α-Al2O3 [R-3c, no. 167], Mg–Ge complex (MgAl–GeAl), charge -1, spin 1/2, about C3 symmetry, nucleus: O with 3 Al at 1.82 to 1.94 Å and 1 Ge at 2.04 Å, 2.04 Å from the atom with the most spin, mean of 3 alike by DFT-HSE06 (remark: this charge is never the stable one) => principal ¹⁷O hyperfine value (smallest in size) -114 MHz, principal ¹⁷O hyperfine value (middle in size) -115 MHz, principal ¹⁷O hyperfine value (largest in size) -173 MHz, core-polarization part of the isotropic ¹⁷O hyperfine coupling 14.2 MHz
m-HfO2, Cu–La complex (Cu_{i}–La_{Hf}), charge -1, spin 1/2, about C1 symmetry, nucleus: O with 1 Cu at 1.94 Å, 2 Hf at 2.09 to 2.10 Å and 1 La at 2.42 Å, 1.94 Å from the atom with the most spin by DFT-HSE06 (remark: this charge is never the stable one) => principal ¹⁷O hyperfine value (smallest in size) -14.4 MHz, principal ¹⁷O hyperfine value (middle in size) -14.8 MHz, principal ¹⁷O hyperfine value (largest in size) -54.3 MHz, core-polarization part of the isotropic ¹⁷O hyperfine coupling 10.7 MHz
MgO [Fm-3m, no. 225], substitutional Cd on the Mg site (CdMg), charge +1, spin 1/2, about D2h symmetry, nucleus: O with 6 Mg at 2.09 to 2.12 Å, 2.94 Å from the atom with the most spin, mean of 4 alike by DFT-HSE06 => principal ¹⁷O hyperfine value (smallest in size) 1.05 MHz, principal ¹⁷O hyperfine value (middle in size) 1.05 MHz, principal ¹⁷O hyperfine value (largest in size) -4.02 MHz, core-polarization part of the isotropic ¹⁷O hyperfine coupling 1.34 MHz
rutile TiO2 [P4_2/mnm, no. 136], substitutional Tc on the Ti site (TcTi), charge +2, spin 1/2, about C2 symmetry, nucleus: O with 1 Tc at 1.89 Å and 2 Ti at 2.04 to 2.07 Å, 1.89 Å from the atom with the most spin, mean of 4 alike by DFT-HSE06 => principal ¹⁷O hyperfine value (smallest in size) 7.60 MHz, principal ¹⁷O hyperfine value (middle in size) 14.4 MHz, principal ¹⁷O hyperfine value (largest in size) -22.2 MHz, core-polarization part of the isotropic ¹⁷O hyperfine coupling 5.04 MHz